DFT results

a-SiO2 with 4.1 surface OH sites per nm², band of the O-H stretch of hydrogen-bonded OH bonded to Si (one mode per cell) at the reacting site before the step O-H* + O-HfBr3* → (O)2HfBr2* + HBr (earlier: HfBr4 binds at O-H and loses Br as HBr), 1.5 nm² cell by r2SCAN+rVV10 (remark: such values missed their lab check in r2SCAN+rVV10; one small patch, and a learned potential made the glass) => harmonic wavenumber 3518 cm-1, harmonic wavenumber with D in place of H 2567 cm-1